Formula  Case  Functional  Remark  Result
fluorinated MgO(111), with 13.1 bridging F per nm²  band of the antisymmetric Mg-F stretch of F bonded to three Mg (mixed with the motion of the slab's own bonds; 15 modes per cell), computational cell 0.9 nm² in area  GGA-PBEsol  not checked against measurements; rough, from few k-points  total in-plane IR intensity per cell (both components added) 5000 km/mol
tetragonal polymorph of ZrO2 (P42/nmc) with germanium replacing 6.25% of the host cations  in-plane lattice fixed to the polar phase's (111) plane at +2% biaxial strain, most stable orientation of this phase, one Zr30Ge2O64 special quasirandom structure  GGA-PBEsol  not checked against measurements; the tetragonal cell is distorted, and is tetragonal only on average  smallest pseudocubic lattice constant 5.078 Å; intermediate pseudo-cubic cell parameter 5.111 Å; longest edge of the pseudocubic cell 5.231 Å
clean InP(110) surface after uptake of 4.1 Cl atoms/nm²  reaction 1/2 Cl2(g) → Cl(surface), periodic surface cell, 1.47 nm² in area  rev-vdW-DF2//r2SCAN+rVV10  r2SCAN+rVV10 missed its lab check on metals; a rebuilt layer, which a real surface needn't reach  mean energy of reaction for building up this coverage from zero -1.85 eV; average ΔE of reaction over the coverage range from 2.7 per nm² to the present coverage -2.10 eV
free-standing (110) slab of polar orthorhombic (Pca21) Hf0.5Zr0.5O2 with 5 cation layers  adsorbate-free, polar along c, Hf and Zr ordered in alternate layers  r2SCAN+rVV10  not checked against measurements  avg. O bond length (O CN = 2, lower-E_vac side) 2.01 Å; average Bader charge of O bonded to 2 cations at the surface with the lower vacuum level -1.26 e; avg. O bond length (O CN = 3, lower-E_vac side) 2.11 Å; average Bader charge of O bonded to 3 cations at the surface with the lower vacuum level -1.31 e
amorphous Si3N4 with 4.3 NH2 and 4.3 NH per 100 Å² of surface  reaction [C2H3O2]* + Hf(MeCp)2Me2 → Me* + [C2H3O2]Hf(MeCp)2Me (Hf(MeCp)2Me2 = dimethylbis(methylcyclopentadienyl)hafnium) at a full inhibitor layer of acetic acid (bound by AcOH + NH2* → C2H3O2* + NH3; 4.3 per nm²), less one molecule per cell,, surface cell area 1.16 nm², p = 10 Pa  transition-state theory on HSE06-D3(BJ)//r2SCAN+rVV10  not checked against measurements; crowded by its periodic images; from a constrained structure, not a true saddle; its edge-sharing tetrahedra may be unusually reactive; one patch of a glass that a learned potential made; the slab has a lower form; with estimated vibrations  log10 of net reaction events per site per second at 150 °C, disregarding competing reactions -13.2; log10 of net reaction events per site per second at 250 °C, disregarding competing reactions -11.2; log10 of net reaction events per site per second at 350 °C, disregarding competing reactions -9.8
AsH3 adsorbed on 4H-SiC(0001), with one H on each top Si atom  coverage 1.02 per nm², intact  ωB97M-V//r2SCAN+rVV10  not checked against measurements  adsorption energy (negative if bound) -0.17 eV
Si substituting for Sc at the coincidence interface of Al3Sc(111) with Ti-terminated TiN(111)  one solute atom per 0.87 nm², matched at 1:4 surface cells, rotated by 0°, TiN strained by -3.4% and -3.4%  r²SCAN  not checked against measurements; an idealized interface, with no sites tried inside the TiN; the conductor would break within itself first  ΔEFS of a substitutional solute, bulk Al3Sc site to Al3Sc fracture surface (negative if bound) -0.98 eV
β-Ga2O3 (C2/m) with 4.17% Ge occupancy of the Ga sublattice (N_Ge = 1.6×10²¹ cm⁻³)  ordered array of neutral impurities, 4 nearest-neighbor O, pure host's r2SCAN lattice, local symmetry Cs, spin-orbit coupling neglected  r²SCAN  not checked against measurements; another form is close in energy, and other methods may prefer it  ΔE_VBM (doped minus undoped, host cores aligned) -0.053 eV; valence-band-edge spectral weight after doping 97 %; germanium character of the valence band edge 0.1 %; host-core-aligned shift of the conduction band minimum (CBM) with doping -0.172 eV; Bloch character retained by the conduction band edge 98 %; fraction of the conduction band edge state on germanium 4.1 %
the gas-phase dissociative ionization e⁻ + Sc(SH)3 → Sc(SH)2 + SH⁺ + 2 e⁻  -  ωB97M-V//ωB97X-D3(BJ)  not checked against measurements  thermochemical reaction threshold ΔE(0 K) 14.25 eV
NH2/NH3-terminated GaN(0001) (3:1 ratio, all surface Ga atoms capped)  band of the umbrella of NH3 bonded to Ga (3 modes per cell), computational cell 1.0 nm² in area  GGA-PBEsol  not checked against measurements; the slab has an unscreened polarization field  per-cell infrared absorption intensity for light polarized normal to the surface 95 km/mol
SiBr3N(CH3)2 adsorbate on (021)-oriented C49 TiSi2 terminated by its Si plane (lattice constants a < c < b)  -  detailed balance with unit sticking on r2SCAN+rVV10//rev-vdW-DF2  the same calculation in rev-vdW-DF2 missed its lab check on binding energies  log10 of the thermal desorption rate constant k_des in s⁻¹ at 200 °C 11.0; log10 of the thermal desorption rate constant k_des in s⁻¹ at 300 °C 12.2; log10 of the thermal desorption rate constant k_des in s⁻¹ at 400 °C 13.0
hydroxylated monoclinic ZrO2(-111) facet bearing 4.5 bridging OH groups per square nanometer  reaction O-H* + MoCl5 → O-MoCl4* + HCl at a full inhibitor layer of (dimethylamino)trimethylsilane (bound by SiMe3(NMe2) + H* → SiC3H9* + C2H7N; 3.0 per nm²), less one molecule per cell,, surface cell area 1.33 nm², p = 10 Pa  transition-state theory on HSE06-D3(BJ)//r2SCAN+rVV10  not checked against measurements; from a constrained structure, not a true saddle; with estimated vibrations  log10 of net reaction events per site per second at 250 °C, disregarding competing reactions 4.1; log10 of net reaction events per site per second at 400 °C, disregarding competing reactions 4.1; log10 of net reaction events per site per second at 550 °C, disregarding competing reactions 4.0
reaction Ir(EtCp)* → Ir(cyclo[C(CHCH3)CHCHCHCH])* + H* on Al/Ir-terminated IrAl(110)  -  rev-vdW-DF2  -  C-H bond length in the transition state (breaking bond) 1.67 Å; abs(ν_imag) at the TS, rigid slab 482 cm-1; net atomic Bader charges summed over the adsorbate in the transition state -0.84 e; ZPVE correction to the forward barrier height -0.19 eV
SiH adlayer on Si-terminated CoSi2(111)  slab area 1.12 × 10⁻¹⁴ cm² per cell  rev-vdW-DF2  not checked against measurements  average formation energy per adsorbate with respect to SiH4 and H2 gases, 0.9 adsorbates/nm² -0.69 eV; average formation energy per adsorbate with respect to SiH4 and H2 gases, 2.7 adsorbates/nm² -0.84 eV; average formation energy per adsorbate with respect to SiH4 and H2 gases, 5.4 adsorbates/nm² -0.72 eV; average formation energy per adsorbate with respect to SiH4 and H2 gases, 8.1 adsorbates/nm² -0.72 eV; average formation energy per adsorbate with respect to SiH4 and H2 gases, 9.0 adsorbates/nm² -0.64 eV; average formation energy per adsorbate with respect to SiH4 and H2 gases, 9.9 adsorbates/nm² -0.56 eV
wurtzite-type Al0.67Sc0.33N with boron substituted on 2.08% of the cation sites  fully relaxed, single Al31Sc16BN48 SQS  GGA-PBEsol  -  clamped static relative permittivity perpendicular to the c axis 10.13; c-axis static dielectric constant, strain-clamped 14.80
amorphous In-Ga-Zn oxide (In:Ga:Zn = 1:2:1)  Ga atom (bonded to 5 O; 3.30 Å from the defect) at interstitial H (charge -1; as H on metal; nearest metals Zn at 1.6 Å, In at 2.2 Å, Ga at 2.2 Å, Ga at 3.3 Å and Zn at 3.6 Å)  HSE06 on r2SCAN geometries  such values missed their lab check; a learned potential made the glass; usually not the lowest form at this charge; includes a lasting rearrangement of the glass  ⁷¹Ga quadrupolar coupling constant C_Q -14.7 MHz